| crystal | space group | system | theory | remark | result |
|---|---|---|---|---|---|
| rearranged bare β-Ga$_2$O$_3$(010) after HF adsorption to a coverage of 10.2 nm⁻² | - | reaction HF(g) → HF(surface, split or whole), 1.37 nm^2 surface supercell | rev-vdW-DF2//r2SCAN+rVV10 | not checked against measurements; a rebuilt layer, which a real surface needn't reach | mean reaction energy between zero coverage and this coverage -1.48 eV; mean energy of reaction for raising the coverage from 7.3 per nm² to this value -1.17 eV |
| the gas-phase ligand exchange Nb(N(CH3)2)5 + AlH3 → NbH(N(CH3)2)4 + AlH2(N(CH3)2) | - | - | ωB97M-V//ωB97X-D3(BJ) | not checked against measurements | Δ$_r$H(298 K) -39.7 kJ/mol; Gibbs free energy of the products relative to the reactants at 100 °C and 1 bar -58.6 kJ/mol; Gibbs free energy of the products relative to the reactants at 200 °C and 1 bar -63.0 kJ/mol; Gibbs free energy of the products relative to the reactants at 300 °C and 1 bar -67.2 kJ/mol; Gibbs free energy of the products relative to the reactants at 400 °C and 1 bar -71.2 kJ/mol |
| PtSbSe | P2$_1$3 | DFT-r2SCAN optimised crystal structure | r2SCAN + Boltzmann transport with a constant relaxation time | this method missed its lab check on Hall coefficients for a constant mean free path; the mean Hall coefficient's sign depends on the scattering that is assumed | ordinary low-field Hall coefficient R$_H$ at 295 K (negative for electrons) -6.00 ×10⁻¹⁰ m³/C |
| sinoite (disilicon dinitride oxide) | - | K replacing Si | DD-RSH-CAM | - | nearest-neighbour distance d$_{NN}$ of K (neighbour: O), charge +3 2.46 angstrom; off-centre displacement of the K atom at charge +3 2.72 angstrom; nearest-neighbour distance d$_{NN}$ of K (neighbour: O), charge +2 2.34 angstrom; off-centre displacement of the K atom at charge +2 2.65 angstrom; nearest-neighbour distance d$_{NN}$ of K (neighbour: O), charge +1 2.34 angstrom; off-centre displacement of the K atom at charge +1 2.36 angstrom |
| zinc-blende BP | F-43m | Sb on B's site | r2SCAN with HSE06 band edges | an unsure finite-size correction | (+2/+1) double donor level above the valence band 1.09 eV; (+2/+1) double donor level below the conduction band 0.87 eV |
| (0001) surface of β-Si$_3$N$_4$ with NH$_2$ and NH coverages of 6.0 and 6.0 nm⁻² | - | F atom (in F5H5HfN3W; bonded to W and Hf) of the adsorbed product of the step Hf-N-H* + WF6 → Hf-N-WF5* + HF (earlier: HfCl4 binds at N-H and loses Cl as HCl, then NH3 replaces the grafted group's Cl with NH2, releasing HCl (three times)), adsorbed at an areal density of 0.67/nm² | r2SCAN+rVV10 | the product may have lower forms | internuclear distance of the fluorine-tungsten bond 2.05 angstrom; internuclear distance of the fluorine-hafnium bond 2.26 angstrom; z coordinate relative to the highest non-hydrogen atom of the slab without adsorbate 2.6 angstrom |
| zinc blende Al0.75Sc0.25N with Ca on 6.25% of the cation sites and compensating vacancies on 2.08% of the N sites | - | stress-free, one quasi-random Al33Sc12Ca3N47 cell | r²SCAN | not checked against measurements | relative energy with respect to the wurtzite phase 132.3 meV per formula unit |
| GaP (gallium monophosphide) | F$\bar{4}$3m | Cd on Ga's site at the coherent twin boundary on (111), rotational twin, defect charge q = -1 | r2SCAN (VASP) | - | Bader charge of Cd at the site nearest the fault plane 0.6 e; minimum Cd–P separation for the site nearest the fault plane 2.500 angstrom; distance of the Cd atom from its nominal position when occupying the site nearest the fault plane 0.01 angstrom; QTAIM charge of Cd at a site remote from the fault 0.6 e; d$_{min}$(Cd–P) far from the fault 2.495 angstrom; distance of the Cd atom from its ideal site in the bulk-like region far from the fault 0.00 angstrom |
| a Ga dangling bond (backed by three N) near the interface of Si3N4 on the polar faces of Al0.25Ga0.75N | - | 0.6 Å into the Al0.25Ga0.75N from interface 1, the metal face, (0001), of Al0.25Ga0.75N against Si3N4 | HSE | one site in one model; the defect moves or rebonds away from this site; this method failed its lab check on Si and SiC; includes rebonding | configuration-coordinate difference ΔQ between the +1 and -1 charge states 8.6 amu^½ Å |
| F-decorated O vacancy near the interface of amorphous SiO$_2$ on amorphous InGaZnO$_4$ (interface model 2) | - | 5.7 Å deep in a-SiO$_2$, measured from interface 1 | HSE | one site in one model; one charge is only metastable; this method missed its lab check | (+1/0) charge transition level above the VBM of amorphous InGaZnO$_4$ 3.66 eV |
| gas-phase dissociative ionization e⁻ + ZnMe(NEtMe) → ZnMe + NEtMe⁺ (rearranged) + 2 e⁻ | - | - | CCSD(T)//ωB97X-D3(BJ) | not checked against measurements | 0 K thermochemical limit for the reaction 8.48 eV |
| gaseous ScCl3(NHMe2)⁻ | - | doublet, anion of: trichloro(dimethylamine)scandium | ωB97X-D3(BJ) | - | distance from the Sc centre to the nearest ligand Cl atom 2.420 angstrom; longest Sc–Cl distance from the central atom to a ligand 2.478 angstrom; Sc–N distance 2.390 angstrom; smallest chlorine–scandium–chlorine angle 109 deg; maximum Cl-Sc-Cl angle 137 deg; smallest Cl–Sc–N bond angle 80 deg |